Simulation summary

compound, symmetry, method, lowest optical phonon at the zone centre (negative if imaginary) [cm⁻¹]
GaV3C2, P63/mmc, PET-OMat-S (machine-learned potential), 81.76